First-principles data

| crystal | space group | method | density of states within about 0.4 eV of the Fermi level [states/eV per atom] |
|---|---|---|---|
| hafnium palladium telluride (HfPd₂Te₆) | P3̄m1, #164 | optB88-vdW | 0.472 |
| Mg-La-Sc compound Mg₉LaSc₂ | C2/m, #12 | r2SCAN | 0.831 |